DFT results

TaNbAl6 (C2/m), (010) surface, 5.8 Å film by optB88-vdW → N(E) within ~0.2 eV of EF 0.701 states/eV per atom
hcp zinc by PBE (remark: doubtful) → c-axis length 5.041 Å; vs experiment: a = 2.66, c = 4.96 Å (hcp)
SnPb3Se4 (Pm-3m) by PBEsol → Γ-point frequency of the computational cell's topmost phonon branch 97.48 cm-1
Pb4CdSTe4 (Cm), neutral Cd-on-Pb antisite (site 1 of 4), 30-atom cell, from the pure elements by SCAN (remark: doubtful: it includes the strain energy of another functional's geometry) → formation energy 0.19 eV